Computed values

compound, symmetry, system, functional, remark, result
cubic diamond (C), -, "carbon–carbon complex (C_i–C_i), charge +1, spin 1/2, about C2h symmetry, nucleus: C with 4 C at 1.51 to 1.55 Å, 2.13 Å from the atom with the most spin, mean of 4 alike", PBEsol on HSE06 geometries, not a gapped ground state in this method, ¹³C Fermi contact term a 21.2 MHz; axial component b of the carbon-13 hyperfine tensor (A∥ = a + 2b) 2.78 MHz; Voronoi spin population of the atom 0.021 electrons
4H-SiC, P63mc, "interstitial O, 4H polytype, charge +1, spin 1/2, about Cs symmetry, nucleus: C with 1 O at 1.39 Å and 2 Si at 1.81 Å, with the most spin", r2SCAN on HSE06 geometries, in a test radical the isotropic part was over 25% off the all-electron value, ¹³C Fermi contact term a 130 MHz; axial component b of the carbon-13 hyperfine tensor (A∥ = a + 2b) 72.3 MHz